When a (11-20)-oriented surface of magnesium hafnate (MgHfO3) [R3c] (terminated by half a plane of O over O, half a plane of O and Mg2Hf2, from the bulk band edges) is calculated with DFT (r2SCAN), the conduction band minimum below the vacuum level is 1.61 eV.

When Zn4P6N12Se(100) [I-43m] (terminated by 2 N over P4Se, from the bulk band edges) is calculated with DFT (r2SCAN), the conduction band minimum below the vacuum level is 2.73 eV.

When the (011) surface of KC6HO4Cl2·2H2O [P21/c] (ending in H (out of CHO) over O (out of CHO), H2Cl (out of C2H2OCl), H, half a plane of O, C2O (out of C2H2OCl), HO, CH (out of CHO), C, 2 O, HO, C2HCl, CO (out of CHO) and KO, from the bulk band edges) is calculated with hybrid DFT (HSE06), the conduction band minimum below the vacuum level is 4.14 eV.

We ran DFT (r2SCAN) on a (100)-oriented surface of zinc monoxide (ZnO) [F-43m] (terminated by half a plane of Zn over O, from the bulk band edges) and found that its conduction band minimum below the vacuum level is 4.24 eV. As measured, ZnO (P63mc) has an electron affinity of 4.2 eV.

When weberite-type La3TaO7(011) (terminated by O over 2 O, from the bulk band edges) is calculated with hybrid DFT (HSE06), the conduction band minimum below the vacuum level is 1.39 eV.

When ordered Mg0.25Hg0.75S(110) [P-43m] (terminated by half a plane of Hg2S2 over MgHgS2, from the bulk band edges) is calculated with r2SCAN+rVV10, the conduction band minimum below the vacuum level is 6.34 eV.

When the (11-20) surface of BaSeF6 [R-3m] (ending in 2 F over BaSeF2, from the bulk band edges) is calculated with hybrid DFT (HSE06), the conduction band minimum below the vacuum level is 2.05 eV.

We ran hybrid DFT (HSE06) on Ba2NCl(10-11) [R-3m] (terminated by half a plane of Cl over Ba, from the bulk band edges) and found that its conduction band minimum below the vacuum level is 1.04 eV.

When CaCoN(101) [P42/mmc] (terminated by half a plane of Co over Ca, from the bulk band edges) is calculated with DFT (r2SCAN), the conduction band minimum below the vacuum level is 2.42 eV.

We ran DFT (r2SCAN) on Hf2N2S(01-11) [P-3m1] (terminated by N over Hf, from the bulk band edges) and found that its conduction band minimum below the vacuum level is 4.04 eV.

When Rb2PtS2(001) [Immm] (terminated by Rb over PtS2, from the bulk band edges) is calculated with hybrid DFT (HSE06) (remark: The ionisation energy lies outside the usual range, so it may be wrong), the conduction band minimum below the vacuum level is -0.13 eV.

When ordered Ga0.5Al1.5O3(10-11) [R-3] (terminated by GaO over O, from the bulk band edges) is calculated with DFT (r2SCAN), the conduction band minimum below the vacuum level is 1.42 eV.